Computed values

At the DFT (LDA) level, Cr1 Cs1 F6 K1 [No. 216] (constrained to the CsKMoF6 lattice) shows a density of states within about 0.2 eV of the Fermi level of 0.830 states/eV per atom and a spin polarisation near the Fermi level of 100 %. According to LAK, Hg3 S1 Te2 [No. 164] (remark: doubtful) has a density of states within about 0.2 eV of the Fermi level of 0.436 states/eV per atom.